Formula & Symmetry & Case & Method & Result & expt. \\
\hline
Tc2OBr2Cl4 & C2/m & (100) surface & r2SCAN+rVV10 & ionization potential 6.5 eV & - \\
NaGaCr$_{2}$O$_{4}$ & P$\bar{3}$m1 & - & PET-OMat, harmonic, on a structure that the potential relaxed and DFT didn't & minimum optical mode frequency at Γ from a machine-learning force field (MLFF, imaginary modes negative) 24 1/cm; highest Γ-point phonon frequency without LO-TO splitting (machine-learning potential) 600 1/cm; lowest phonon frequency at cell-doubling wavevectors from a machine-learning potential (negative if imaginary) -35 1/cm; largest imaginary phonon frequency from a machine-learning potential (given as negative, 0 if none) -36 1/cm; maximum phonon frequency (machine-learning potential) 605 1/cm & - \\
AgSbTe2 & R-3m & - & r2SCAN+rVV10 & E$_{form}$ -0.1 eV per atom & AgSbTe2 (Fm-3m): formation enthalpy -44.5 kJ/mol (298 K, EMF) \\
YBiIn$_{2}$O$_{6}$ & Pbcm & - & r2SCAN+rVV10 & E$_{form}$ -2.3 eV per atom & - \\
strontium orthoborate (Sr$_{3}$(BO$_{3}$)$_{2}$) & R$\bar{3}$c & - & diffusion Monte Carlo on cohesion (with LDA's fixed nodes, against r2SCAN+rVV10) & DMC correction to E$_{coh}$ -0.20 eV per atom & - \\
vanadium pentoxide (V$_{2}$O$_{5}$) & C2 & - & r2SCAN+rVV10 & mass per unit volume 3.76 g cm⁻³; decomposition energy ΔE$_{d}$ (compound minus competing phases) 36 meV atom⁻¹; E$_{coh}$ 5.88 eV per atom & V2O5 (Pmmn): density 3.4 g/cm³ (given as relative density); V2O5 (orthorhombic, Pmmn): cohesive energy 3802 kJ/mol, or 5.629 eV per atom (atomization energy at 0 K) \\
MgBe2H6 & C2/c & - & r2SCAN meta-GGA & bulk elastic modulus 31 GPa & - \\
Fe3SnSi & Pmm2 & - & r2SCAN meta-GGA & E$_{form}$ -0.1 eV per atom & - \\
BiGaTiS$_{5}$ & P2$_{1}$2$_{1}$2$_{1}$ & - & r2SCAN+rVV10 & average volume per atom 22 Å3/atom & - \\
TiNiGe & P3m1 & - & r2SCAN meta-GGA & average volume per atom 15 Å3/atom & - \\
Zr$_{3}$Cu$_{5}$ & P$\bar{1}$ & - & r2SCAN meta-GGA & mass per unit volume 7.73 g cm⁻³; decomposition energy ΔE$_{d}$ (compound minus competing phases) 80 meV atom⁻¹; E$_{coh}$ 4.67 eV per atom; total density of states (TDOS) at E$_{F}$ 0.66 per eV per atom & - \\
Ca$_{3}$Sc$_{2}$O$_{6}$ & R$\bar{3}$c & - & HSE06 hybrid DFT & average volume per atom 13 Å3/atom & - \\